Computed values

Crystal; Space group; Case; Theory; Remark; ρ(300 K) [μΩ-cm]; lab value
Au4 In1 Sn1; Cmmm, orthorhombic; -; DFT (PBEsol); -; 12.7; -
Hf2N; P-3m1; -; DFT (r2SCAN); -; 42.2; -
Ga3 Ir4 Zn1; P4/mmm, tetragonal; -; DFT (PBEsol); -; 4.8; -
ScZr2; I4/mmm; -; DFT (r2SCAN); doubtful; 126.7; -
N6 Nb1 Ta5; P6̄, hexagonal; -; DFT (r2SCAN); -; 14.0; -
Ir1 Pt2 Zn1; Cmmm, orthorhombic; lattice fixed to that of Pt₂NiZn; DFT (r2SCAN); -; 8.9; -
Lu1 N1 Ni1 Si1; P4/nmm, tetragonal; -; DFT (r2SCAN); -; 26.6; -
HfZrCSe; R3m; on the lattice of HfZrCS; DFT (PBEsol); doubtful; 24.9; -
cubic ZrN; -; under uniaxial strain of +2.4% in the [001] direction, other dimensions fixed; DFT (r2SCAN); -; 16.5; unstrained ZrN (Fm-3m): resistivity = 20 μΩ cm (ceramic)
Nb2Mo3N5; P-6m2; on the lattice of W2Mo3N5; DFT (PBEsol); -; 46.4; -
Au1 Cu3 Mg4; P4/mmm, tetragonal; -; DFT (r2SCAN); -; 5.2; -
Ga1 N1 Ti6; R3̄, rhombohedral; -; DFT (PBEsol); -; 97.1; -